Simulation summary

V₂Cr₄Ga₃N₃ (space group Cmcm)
functional: r²SCAN
bulk modulus B: 148 GPa

Y2Ru2O7 (space group Fd-3m)
functional: r²SCAN
V/N: 11.9 Å^3/atom

Sr₆Sn₂NF (space group Fm3̄m)
functional: r2SCAN+rVV10
crystal density: 4.72 g/cc
decomposition energy (negative if stable): -46 meV atom⁻¹
energy of cohesion: 3.81 eV atom⁻¹

Sc2Ir5AlB2 (space group Cmmm)
functional: r²SCAN
magnetic moment: 0.00 μB/atom